Calculated properties

[DFT-PBEsol] wurtzite MgTe (P63mc), started as wurtzite: lowest optical-branch frequency at the BZ center (negative for an imaginary mode) = 36.34 cm-1, mean electronic dielectric constant ε_∞ = 5.640
[DFT-PBE] InCuO (Pma2): lowest optical-branch frequency at the BZ center (negative for an imaginary mode) = -30.11 cm-1
[DFT (LDA)] AlInO3 (R3c): lowest optical-branch frequency at the BZ center (negative for an imaginary mode) = 148.8 cm-1
[DFT-PBE] 3R-CaSi2 (R-3m), +2.4% (0001) biaxial strain, out-of-plane dimension fixed: lowest optical-branch frequency at the BZ center (negative for an imaginary mode) = 154.2 cm-1
[PET-OMat-S (machine-learned potential)] Rb2ScAgCl6 (P4/mmm): lowest optical-branch frequency at the BZ center (negative for an imaginary mode) = -35.62 cm-1
[MEAM (force field)] MnFe2Ni9 (P-3m1): lowest optical-branch frequency at the BZ center (negative for an imaginary mode) = 132.5 cm-1
[DFT-PBEsol] Li2InPb (Fm-3m): lowest optical-branch frequency at the BZ center (negative for an imaginary mode) = 72.21 cm-1
[DFT-PBE] RbNaH2O2 (Pm): lowest optical-branch frequency at the BZ center (negative for an imaginary mode) = 71.78 cm-1
[SevenNet-0 (machine-learned potential)] Fe2CoPt (Pmmm): lowest optical-branch frequency at the BZ center (negative for an imaginary mode) = 98.00 cm-1
[DFT (LDA)] InBNSb (P3m1): lowest optical-branch frequency at the BZ center (negative for an imaginary mode) = 67.93 cm-1
[PET-MAD-S 1.6+D3(BJ) (machine-learned potential)] GaAl2As3 (P3m1), -2.4% biaxial strain parallel to (0001): lowest optical-branch frequency at the BZ center (negative for an imaginary mode) = 62.00 cm-1
[SevenNet-0 (machine-learned potential)] Sn (P63/mmc): lowest optical-branch frequency at the BZ center (negative for an imaginary mode) = 26.75 cm-1
[EAM (force field)] 4H-Ag (P63/mmc): lowest optical-branch frequency at the BZ center (negative for an imaginary mode) = 46.95 cm-1
[CHGNet 0.3.0 (machine-learned potential)] GaS, nanosheet, both in-plane lattice constants changed by +1.5%: lowest optical-branch frequency at the BZ center (negative for an imaginary mode) = 28.55 cm-1
[DFT-PBEsol] Pb4SSe2Te (P3m1): lowest optical-branch frequency at the BZ center (negative for an imaginary mode) = 21.56 cm-1
[EAM (force field)] Co2AgAl (P-6m2): lowest optical-branch frequency at the BZ center (negative for an imaginary mode) = 79.28 cm-1
[vdW-DF-C09] Au3Cd (Pm-3m), at 3 GPa: lowest optical-branch frequency at the BZ center (negative for an imaginary mode) = 84.12 cm-1
[DFT-PBEsol] ScTaO4 (P-4m2): lowest optical-branch frequency at the BZ center (negative for an imaginary mode) = -125.1 cm-1, mean electronic dielectric constant ε_∞ = 6.126, static refractive index n(0) averaged over directions = 2.475, linear birefringence (e-ray index minus o-ray index) = -0.283
[DFT-PBE] ordered Na0.25Li0.75H (Pmmm), +1.5% biaxial strain parallel to (100): lowest optical-branch frequency at the BZ center (negative for an imaginary mode) = 161.8 cm-1, mean electronic dielectric constant ε_∞ = 3.804, static refractive index n(0) averaged over directions = 1.950
[PET-OMAD-S (machine-learned potential)] ordered Sn1.5Ge0.5C (P3m1): lowest optical-branch frequency at the BZ center (negative for an imaginary mode) = 53.07 cm-1
[DFT-r2SCAN] ordered Hf0.5Ti0.5O2 (P-4m2): lowest optical-branch frequency at the BZ center (negative for an imaginary mode) = -138.8 cm-1
[DFT-r2SCAN] MgZnO2 (R3m), -1.2% biaxial strain in the (0001) plane: lowest optical-branch frequency at the BZ center (negative for an imaginary mode) = 116.1 cm-1, mean electronic dielectric constant ε_∞ = 3.456, static refractive index n(0) averaged over directions = 1.859, linear birefringence (e-ray index minus o-ray index) = -0.022
[MACE-MPA-0 (machine-learned potential)] CsCl-type TiRu, +2.4% biaxial strain parallel to (111): lowest optical-branch frequency at the BZ center (negative for an imaginary mode) = 186.6 cm-1
[r2SCAN+rVV10] GaAsP2S6 (R3): lowest optical-branch frequency at the BZ center (negative for an imaginary mode) = 37.04 cm-1
[MACE-MPA-0 (machine-learned potential)] Sr2TiPbO6 (P4/mmm): lowest optical-branch frequency at the BZ center (negative for an imaginary mode) = -280.0 cm-1
[PET-MAD-S 1.6 (machine-learned potential)] Pb2CGe (Pmn21): lowest optical-branch frequency at the BZ center (negative for an imaginary mode) = 36.26 cm-1
[PET-OMat-S (machine-learned potential)] BaNi2GeSi (I4mm): lowest optical-branch frequency at the BZ center (negative for an imaginary mode) = 19.69 cm-1
[DFT-PBEsol] NaCuSe (P4/nmm), -2.4% [110] uniaxial strain: lowest optical-branch frequency at the BZ center (negative for an imaginary mode) = 47.76 cm-1
[PBE+D3(BJ)] InSn (P63/mmc), +1% (11-20) biaxial strain, out-of-plane dimension fixed: lowest optical-branch frequency at the BZ center (negative for an imaginary mode) = 69.37 cm-1
[PET-OMat-S (machine-learned potential)] Zn6SSe2Te3 (P3m1): lowest optical-branch frequency at the BZ center (negative for an imaginary mode) = 27.61 cm-1
[Stillinger-Weber (force field)] wurtzite ZnS (P63mc), -1% biaxial strain in the (0001) plane: lowest optical-branch frequency at the BZ center (negative for an imaginary mode) = 84.44 cm-1
[PET-OMat-S (machine-learned potential)] TiCoSi4 (Amm2): lowest optical-branch frequency at the BZ center (negative for an imaginary mode) = 63.14 cm-1